Simulation summary

a-InGaO (In:Ga = 2:1), In atom (bonded to 6 O; 3.92 Å from the defect) at an O vacancy holding one H (charge +1; as H on metal; the missing O was bonded to 3 In and 1 Ga; nearest metals In at 2.1 Å, Ga at 2.1 Å, In at 2.4 Å, In at 2.6 Å and In at 3.3 Å)
functional: DFT-r2SCAN
remark: not checked against measurements; a learned potential made the glass; without the cell's charged background, about 0.2 eV higher per unit of positive charge; with the core hole its sign may differ
initial-state In 1s binding-energy shift (relative to its element's mean in the defect-free film): 0.00 eV
initial-state In 1s binding-energy shift (relative to the same atom without the defect): 0.06 eV

clean (110) surface of NiAl, surface Al atom (bonded to 6 Ni and 3 Al, and to F and S of the adsorbate; 0.1 Å above the adsorbate-free surface's top heavy atom) beside reacted SF4 (split into S (on Al and Ni), 2 × F (on Al and Ni) and 2 × F (on Al)), areal coverage of 1.08 per square nanometer
functional: r²SCAN on r²SCAN+rVV10 geometries
remark: other products may be lower
Bader charge of Al (ground state): 2.05 e
Bader charge of Al (with the core hole, counting its charge): 0.97 e

bare monoclinic HfO2(-111), one impact of a neutral 25 eV Ar atom, incident along the normal, aimed at a point 0.1 Å from the highest Hf atom, on a line that passes 1.69 Å from O at the top and 0.10 Å from Hf 0.9 Å below the top, slab at 0 K, depths below the host's highest atom, negative above it
functional: r²SCAN molecular dynamics
remark: one trajectory, not a mean
distance from the projectile to its nearest atom (at 1.2 fs): 3.90 Å
distance from the projectile to its nearest atom (at 7.1 fs): 3.33 Å
distance from the projectile to its nearest atom (at 13 fs): 2.79 Å
distance from the projectile to its nearest atom (at 19 fs): 2.33 Å
distance from the projectile to its nearest atom (at 25.2 fs): 1.84 Å
distance from the projectile to its nearest atom (at 31.1 fs): 1.57 Å

A-La2O3, vacancy on the O sublattice, charge -2, spin 1, on the O site with 4 La at a mean 2.39 Å, about C3v symmetry, nucleus: O with 4 La at 2.34 to 2.43 Å, 4.64 Å from the atom with the most spin, mean of 3 alike
functional: DFT-HSE06
principal ¹⁷O hyperfine value (smallest in size): -0.01 MHz
principal ¹⁷O hyperfine value (middle in size): 0.30 MHz
principal ¹⁷O hyperfine value (largest in size): -2.60 MHz
core-polarization part of the isotropic ¹⁷O hyperfine coupling: 0.72 MHz

low-density a-InGaZnO4 (ρ = 5.24 g/cm³), O atom (bonded to 2 In and 2 Zn; 3.32 Å from the defect) at an O vacancy (charge +2; the missing O was bonded to 2 In and 2 Zn; nearest metals Zn at 2.3 Å, In at 2.5 Å, Zn at 3.1 Å, Ga at 3.3 Å and In at 3.3 Å)
functional: DFT-r2SCAN
remark: not checked against measurements; a learned potential made the glass; without the cell's charged background, about 0.2 eV higher per unit of positive charge; with the core hole its sign may differ
initial-state O 1s binding-energy shift (relative to its element's mean in the defect-free film): 0.43 eV
initial-state O 1s binding-energy shift (relative to the same atom without the defect): 0.10 eV

CH2CHCCH adsorbed on Al/Co-terminated CoAl(110)
functional: detailed balance with unit sticking on r²SCAN+rVV10//rev-vdW-DF2
remark: the same calculation in rev-vdW-DF2 missed its lab check on binding energies; the slab's lower magnetic state isn't used
log10 of the desorption rate constant in s⁻¹ (200 °C): -19.7
log10 of the desorption rate constant in s⁻¹ (300 °C): -12.9
log10 of the desorption rate constant in s⁻¹ (400 °C): -8.1

amorphous In-Ga-Zn oxide (In:Ga:Zn = 2:1:1), Ga atom (neighbours O at 1.86 and 1.88 Å; H at 1.78 Å; nearest metal Zn at 2.97 Å; 1.78 Å from the defect) with the most spin in its sphere at an O vacancy holding one H (charge 0; as H on metal; the missing O was bonded to 1 In, 1 Ga and 1 Zn; nearest metals Zn at 2.0 Å, Ga at 2.2 Å, In at 2.2 Å, Ga at 3.0 Å and Zn at 3.5 Å)
functional: HSE06 on r²SCAN geometries
remark: a learned potential made the glass; the structure isn't a minimum in HSE06; it may ionize in a larger cell; this form is never the stable one in HSE06
net s spin on the atom (in its PAW sphere): 0.147 electrons
net p spin on the atom (in its PAW sphere): 0.110 electrons
net d spin on the atom (in its PAW sphere): 0.006 electrons

W (Im-3m, no. 229), phosphorus atoms randomly occupying tungsten lattice sites, 6.0 defects per 100 lattice sites
functional: r²SCAN on PBEsol geometries
density of states at the Fermi level: 0.43 states/(eV atom)